{"compound": "Ca2NiP", "space_group": "Amm2", "method": "HSE12s", "computed electronic band gap [eV]": 0.00}
{"compound": "K2RuO2Cl4", "space_group": "I4/mmm", "method": "evGW@r2SCAN", "computed electronic band gap [eV]": 5.09}